Calculated properties

Compound; Space group; Theory; Result
C15H17AuBrN5; P-1; r²SCAN+rVV10; "electron effective mass me* along the a direction 0.79 m0; effective electron mass at 17° to the [111] direction 5.8 m0"
Ho2PrNa3Se6; C2/m; r²SCAN+rVV10; "electron effective mass me* along the a direction 0.45 m0; b-axis electron effective mass 0.45 m0; effective electron mass along c* 0.65 m0"